Calculated properties

clean Ir(111) surface, surface Ir atom (bonded to 9 Ir, and to Zn of the adsorbate; level with the adsorbate-free surface's top heavy atom; one of 3 alike) beside reacted ZnEt2 (split into C2H5Zn (on Ir) and C2H5 (on Ir)), surface coverage 0.98 nm⁻² by RPBE ΔSCF on r²SCAN+rVV10 geometries (remark: its lab check passed, but had no case like this; other products may be lower) → Ir 4f7/2 core-level binding energy (CLBE, Fermi-level reference, aligned to one measured peak) 60.33 eV, Ir 4f7/2 BE shift from the substrate signal -0.48 eV